Calculated properties

Q: What does r²SCAN on HSE06 geometries give for Cu on Ga's site in wurtzite GaN [P63mc] (charge -1, spin 1/2, about Cs symmetry, nucleus: N with 3 Ga at 1.92 Å and 1 Cu at 1.96 Å, 1.96 Å from the atom with the most spin) (remark: in a test radical the isotropic part was over 25% off the all-electron value)?
A: The isotropic ¹⁴N hfcc is 30.6 MHz and the ¹⁴N anisotropic hyperfine constant b (A∥ = a + 2b) is 9.33 MHz.

Q: What does r²SCAN on HSE06 geometries give for As at the Si position in beta-trisilicon tetranitride [P6_3/m] (charge -2, spin 1/2, about C1 symmetry, nucleus: N with 2 Si at 1.64 Å, 2.46 Å from the atom with the most spin) (remark: this charge is never the stable one; in a test radical the isotropic part was over 25% off the all-electron value)?
A: The isotropic ¹⁴N hfcc is 47.2 MHz and the ¹⁴N anisotropic hyperfine constant b (A∥ = a + 2b) is 6.18 MHz.